MgGa2SiO6 (R3); DFT (PBEsol); mean atomic volume 9.2 Å³ per atom
Y₇LuC₃N (R3m, rhombohedral), at a pressure of 3 GPa; r2SCAN meta-GGA; mean atomic volume 21.3 Å³ per atom
HfTi₃CN₂ (P1, triclinic); HSE06 hybrid DFT; average DOS within approximately ±0.4 eV of the Fermi level 0.253 states/eV per atom
Ni₃Te₄ (C2/m, monoclinic); r2SCAN meta-GGA; density 8.005 g/cm3; avg. NN distance r_NN 2.607 angstrom; cell length a 12.65 angstrom; lattice parameter b 3.956 angstrom; lattice constant c 6.713 angstrom; ∠(a, c) of the conventional cell 122.0 °
V₅W₃Pd₄ (Imm2, orthorhombic); r2SCAN meta-GGA; E_form -0.13 eV per atom
Na₂AlBO₄ (I-4, tetragonal); SevenNet-l3i5 (machine-learned potential); mean atomic volume 10.6 Å³ per atom
Be₈HfTi₃ (Fmmm, orthorhombic), in the Be₈HfZr₃ lattice; HISS; average DOS within approximately ±0.4 eV of the Fermi level 0.492 states/eV per atom
K₂TiWN₄ (I-4, tetragonal); HSE06 hybrid DFT; theoretical smallest direct gap 3.121 eV; G_VRH 30.51 GPa; E_Hill 78.28 GPa; elastic stiffness constant C11 121.8 GPa; elastic stiffness constant C12 20.53 GPa; elastic stiffness constant C13 43.52 GPa